Q: What does DFT-PBEsol give for rhombohedral Cd3 Se4 Te4 Zn5 (space group R3m) (-0.75% uniaxial strain along [0001])?
A: The mean atomic volume is 27.2 Å3/atom.

Q: What does DFT-r2SCAN give for trigonal As1 Ba1 O6 Sb1 (space group P312)?
A: The mean atomic volume is 14.7 Å3/atom.

Task: estimate the DFT-r2SCAN result for trigonal Cr2 Mo4 Ta3 (space group P$\bar{3}$m1) (+0.75% uniaxial strain along [1-100]).
Answer: mean atomic volume 15.5 Å3/atom

Task: estimate the DFT-PBEsol result for trigonal Al4 In2 P3 Sb3 (space group P3m1).
Answer: mean atomic volume 26.2 Å3/atom